| Compound | Case | Theory | μ<sub>h</sub> (AMSET, 600 K) [cm²/Vs] | Seebeck coefficient with 10²⁰ holes per cm³ at 600 K by AMSET [μV/K] | AMSET-calculated p-type power factor maximized over carrier concentration at 600 K [μW/(cm K²)] |
|---|---|---|---|---|---|
| 3R-ZrCl<sub>2</sub> | temperature: 600, carriers: holes, doping: 20 | AMSET in r2SCAN with spin-orbit coupling | 104 | 299 | 60.3 |